compound & symmetry & case & theory & remark & result \\
\hline
amorphous In-Ga-Zn-O (In:Ga:Zn = 1:2:1) & - & Zn atom (neighbours O at 1.84, 1.87 and 1.96 Å; nearest metal Zn at 2.79 Å), defect-free, quenched sample 8 & LAK ΔSCF on r2SCAN geometries & not checked against measurements; a learned potential made the glass & Zn 2p XPS binding energy shift vs. the mean over Zn atoms in the defect-free film 0.10 eV \\
amorphous In-Ga-Zn oxide (In:Ga:Zn = 5:1:6) & - & Zn atom (neighbours O at 1.99, 2.01 and 2.12 Å; H at 1.87 Å; nearest metal Zn at 2.64 Å; 1.87 Å from the defect) at an O vacancy with one H 2.1 Å away (charge -1; as H on metal; the missing O was bonded to 2 In and 2 Zn; the metals nearest to the vacant site are In at 1.4 Å, Zn at 2.2 Å, Zn at 2.6 Å, Zn at 2.7 Å and In at 2.7 Å) & HSE06 ΔSCF on r2SCAN geometries & not checked against measurements; a learned potential made the glass; the structure isn't a minimum in HSE06; it may ionize in a larger cell; metals trap two of the electrons, and in HSE06 such forms are almost never as stable as charge +1; without the cell's charged background, about 0.2 eV higher per unit of positive charge & Zn 2p XPS binding energy shift vs. the mean over Zn atoms in the defect-free film 0.14 eV \\
Cu2O & Pn-3m & Na on Cu's site next to Zn on Cu's site, charge +1, atom: Zn with 2 O at 1.83 to 1.86 Å, part of the defect & r2SCAN ΔSCF & such values missed their lab check, which had only other elements; less sure, as charge may have moved towards the hole & Zn 2p XPS chemical shift vs. Zn on the Cu site (q = +1) -0.23 eV; final-state relaxation contribution to the Zn 2p BE shift (reference: Zn on the Cu sublattice at charge +1) 0.05 eV \\
amorphous In-Ga-Zn-O (In:Ga:Zn = 3:2:1) & - & Zn atom (with a share of the trapped electrons; neighbours O at 1.97, 1.99 and 2.21 Å; nearest metal Ga at 2.34 Å; 2.04 Å from the defect) at an O vacancy (charge 0; the missing O was bonded to 1 In, 1 Ga and 2 Zn; nearest metals Ga at 1.7 Å, Zn at 2.0 Å, In at 2.4 Å, Zn at 2.5 Å and Ga at 3.2 Å) & r2SCAN ΔSCF & not checked against measurements; a learned potential made the glass & Zn 2p XPS binding energy shift vs. the mean over Zn atoms in the defect-free film -0.02 eV \\
amorphous In-Ga-Zn-O (In:Ga:Zn = 2:1:2) & - & Zn atom (neighbours O at 1.93, 1.96 and 2.05 Å; H at 1.64 Å; nearest metal In at 2.91 Å; 1.64 Å from the defect) at an O vacancy holding two H (charge 0; as two H on metals; the missing O was bonded to 3 In and 1 Zn; nearest metals In at 2.0 Å, Zn at 2.1 Å, In at 2.2 Å, In at 2.3 Å and Zn at 3.6 Å) & r2SCAN ΔSCF & not checked against measurements; a learned potential made the glass & Zn 2p XPS binding energy shift vs. the mean over Zn atoms in the defect-free film 0.28 eV \\
amorphous In-Ga-Zn-O (In:Ga:Zn = 5:1:3) & - & Zn atom (neighbours O at 1.88, 1.97, 1.98 and 1.99 Å; nearest metal Zn at 3.03 Å), defect-free, quenched sample 5 & LAK ΔSCF on r2SCAN geometries & not checked against measurements; a learned potential made the glass & Zn 2p XPS binding energy shift vs. the mean over Zn atoms in the defect-free film -0.15 eV \\
amorphous Ga-Zn-O with Ga:Zn = 1:1 & - & Zn atom (with a share of the trapped electrons; neighbours O at 1.95, 1.98 and 2.03 Å; nearest metal Zn at 2.48 Å; 2.08 Å from the defect) at an O vacancy (charge 0; the missing O was bonded to 1 Ga and 3 Zn; nearest metals Zn at 1.4 Å, Zn at 1.8 Å, Zn at 2.1 Å, Ga at 2.2 Å and Ga at 3.5 Å) & HSE06 ΔSCF on r2SCAN geometries & not checked against measurements; a learned potential made the glass & Zn 2p XPS binding energy shift vs. the mean over Zn atoms in the defect-free film -0.12 eV \\
amorphous In-Zn-O with In:Zn = 1:2 & - & Zn atom (with a share of the trapped electrons; neighbours O at 2.00, 2.08 and 2.24 Å; nearest metal Zn at 2.44 Å; 1.53 Å from the defect) at an O vacancy (charge 0; the missing O was bonded to 3 Zn; nearest metals Zn at 1.5 Å, Zn at 1.7 Å, Zn at 1.7 Å, Zn at 2.9 Å and Zn at 3.2 Å) & HSE06 ΔSCF on r2SCAN geometries & not checked against measurements; a learned potential made the glass & Zn 2p XPS binding energy shift vs. the mean over Zn atoms in the defect-free film 0.31 eV \\
zinc-blende ZnS & F-43m & Sn on Zn's site, charge +2, atom: Zn with 4 S at 2.30 to 2.44 Å, 3.9 Å from the defect & HSE06 ΔSCF on r2SCAN geometries & such values missed their lab check, which had only other elements & Zn 2p binding energy shift with respect to the pristine bulk 0.87 eV \\
cubic indium oxide & - & Zn incorporated on the In sublattice adjacent to Sn incorporated on the In sublattice, charge 0, on the In site with 6 O at 2.13 to 2.23 Å and the In site with 6 O at 2.18 Å, atom: Zn with 6 O at 2.05 to 2.41 Å, part of the defect & HSE06 ΔSCF on r2SCAN geometries & such values missed their lab check, which had only other elements & Zn 2p XPS chemical shift vs. Zn on the In site (q = -1) 0.53 eV \\
amorphous Ga-Zn-O with Ga:Zn = 1:2 & - & Zn atom (neighbours O at 1.92, 2.01 and 2.02 Å; H at 1.74 Å; nearest metal Zn at 2.60 Å; 1.74 Å from the defect) at an O vacancy holding one H (charge -1; as H on metal; the missing O was bonded to 1 Ga and 3 Zn; nearest metals Zn at 1.3 Å, Ga at 1.7 Å, Zn at 2.0 Å, Zn at 2.1 Å and Zn at 3.2 Å) & r2SCAN ΔSCF & not checked against measurements; a learned potential made the glass; it may ionize in a larger cell; metals trap two of the electrons, and in HSE06 such forms are almost never as stable as charge +1; without the cell's charged background, about 0.2 eV higher per unit of positive charge & Zn 2p XPS binding energy shift vs. the mean over Zn atoms in the defect-free film -0.14 eV \\
amorphous InGaZnO$_4$ generated with a cooling rate of 3 K/ps & - & Zn atom (neighbours O at 1.92, 1.93, 2.01 and 2.04 Å; nearest metal Ga at 2.83 Å), defect-free, quenched sample 6 & LAK ΔSCF on r2SCAN geometries & not checked against measurements; a learned potential made the glass & Zn 2p XPS binding energy shift vs. the mean over Zn atoms in the defect-free film -0.21 eV \\